Computed values

| Formula | Space group | Theory | Largest single-site spin moment (m_max) [μ_B] |
|---|---|---|---|
| CaCr2HfO6 | R3 | PBEsol | 2.350 |